compound, case, functional, Pd 3d5/2 core-level binding energy relative to EF (calibrated against one experimental peak) [eV], Pd 3d5/2 core-level shift with respect to the substrate line [eV], ΔBE_initial(Pd 3d5/2) vs. substrate peak [eV], "Pd 3d5/2 XPS shift due to final-state effects, measured from the substrate's own peak [eV]"
bare (111)-oriented palladium surface, surface Pd atom (bonded to 12 Pd; 2.2 Å below the surface's top heavy atom; one of 16 alike), r2SCAN ΔSCF on r2SCAN+rVV10 geometries, 335.02, -0.06, 0.00, -0.06